| Compound | Case | Functional | Remark | C-O distance in the transition state (breaking bond) [Å] | Magnitude of the transition state's imaginary frequency (rigid slab) [cm-1] | Net Bader charge on the adsorbate in the transition state [e] | Zero-point correction to the forward barrier [eV] |
|---|---|---|---|---|---|---|---|
| HCOOH* → HCO* + OH* on CO-precovered Ir(211) (9.1 CO/nm²) | 1.09 nm² cell | rev-vdW-DF2 | - | 1.83 | 258 | -0.34 | -0.11 |
| HCHO* → CH₂* + O* on Ru(0001) precovered with 0.6 cymene nm⁻² | 1.59 nm² cell, cymene: p-cymene | rev-vdW-DF2 | - | 1.97 | 480 | -0.89 | -0.08 |
| the reaction CO* → C* + O* on Si-terminated NbSi2(10-12) precovered with 11.7 O per nm² | 1.53 nm² cell | rev-vdW-DF2 | the layer has a lower arrangement that the search missed; the surface itself rearranges; may include a further rebuilding of the surface | 1.80 | 457 | -2.81 | -0.05 |
| HCHO(ad) → CH₂(ad) + O(ad) on EtCp/Rh(111) (EtCp precoverage 1.9 × 10¹⁴ cm⁻²) | 1.57 nm² cell | rev-vdW-DF2 | - | 2.08 | 414 | -0.77 | -0.06 |